DFT results

Ba₄Rh₂Ag [I4̄2d], Ag-site Pt, 1/4 substitution | DFT (PBEsol) | D(E) averaged from about 0.4 eV below to about 0.4 eV above E_F: 0.454 states/eV per atom